{"compound": "TiGeO4", "space_group": "Pmn2_1", "method": "WC", "calculated band gap [eV]": 1.62}
{"compound": "alpha-zinc(II) chloride", "method": "DFT (LDA)", "relative energy vs. the Pna21 polymorph [meV per atom]": -2.60}
{"compound": "ReWO6", "space_group": "P4/mmm", "system": "at 12 GPa", "method": "DFT-PBE", "atomic volume [Å3/atom]": 13.3}
{"compound": "Fe4V4CO", "space_group": "Pmmm", "method": "DFT-PBEsol", "remark": "doubtful", "D_calc [g cm⁻³]": 6.899, "nearest-neighbor distance averaged over all atoms [angstrom]": 2.042, "a-axis lattice constant [angstrom]": 3.710, "b [angstrom]": 3.816, "unit-cell edge length c [angstrom]": 7.739, "V-site bond length averaged over the 2 nearest neighbours [angstrom]": 1.908}
{"compound": "SnSi5C4Ge2", "space_group": "P3m1", "system": "+0.5% biaxial strain in the (10-10) plane", "method": "DFT (LDA)", "electronic density of states near the Fermi level (within about 0.4 eV) [states/eV per atom]": 0.159}
{"compound": "KBaFe4As4", "space_group": "C2/m", "system": "+0.75% biaxial strain in the (100) plane", "method": "DFT-PBEsol", "electronic density of states near the Fermi level (within about 0.2 eV) [states/eV per atom]": 0.810, "spin polarization near the Fermi level [%]": -36.05, "maximum atom-resolved spin moment [Bohr magnetons]": 1.077, "total energy per atom referenced to zero strain [meV per atom]": 0.735, "average in-plane stress (σxx + σyy)/2 (tensile > 0) [GPa]": 0.725}
{"compound": "hafnium zirconate", "space_group": "P-4m2", "system": "at 8 GPa", "method": "CHGNet 0.3.0 (machine-learned potential)", "remark": "without LO-TO splitting", "highest phonon wavenumber at q = 0 (without LO–TO splitting) [1/cm]": 668}
{"compound": "ZnNi2KF7", "space_group": "Imma", "method": "PBE+U", "magnetic moment [μ_B/atom]": 0.00}